| compound | space group | system | theory | remark | result |
|---|---|---|---|---|---|
| Mo₂IrCo | P3m1 | - | r2SCAN meta-GGA | doubtful: the average over energy may be far from the value at the Fermi level itself, and can even change the other way | electronic density of states near the Fermi level (within about 0.2 eV) 0.813 states/eV per atom |
| fluorite zirconium(IV) oxide | - | P = 12 GPa | DFT-LDA | - | minimum optical phonon frequency ω_min at the Γ point (imaginary modes negative) 312.7 1/cm |